Simulation summary

Formula & Space group & System & Functional & Remark & Result \\
\hline
(11$\bar{2}$0) Ca1 Ga1 Ge1 H1 surface & P3m1, no. 156 & 10.4 Å thin film & HSE06@PBE & - & valence band maximum below the vacuum level 4.29 eV \\
(11$\bar{2}$0) Ir1 Ru1 surface & R$\bar{3}$m, no. 166 & 8.0 Å thin film & rev-vdW-DF2 & doubtful & mean density of states in a window of roughly ±0.2 eV centred on E$_F$ 1.270 states/eV per atom \\
(100) Al1 Ge1 Na1 surface & P4/nmm, no. 129 & 12.4 Å thin film & MS2 & - & calculated energy gap 0.00 eV \\
alpha-LiAlO2 & R-3m & (11-20) surface, 8.4 Å film & GGA-PBE & - & valence band maximum below the vacuum level 5.79 eV \\